compound	case	method	remark	isotropic O-17 hyperfine coupling of the atom with the most spin (charge state +1) [MHz]
oxygen interstitial close to the amorphous HfO2/amorphous InGa3Zn2O8 interface	6.3 Å into the amorphous InGa3Zn2O8 from interface 1, bonded to 1 Ga + 1 O at charge +1, bonded to 1 Ga + 1 In + 2 Zn at charge -2	HSE	one site in one model; this method missed its lab check	-51.9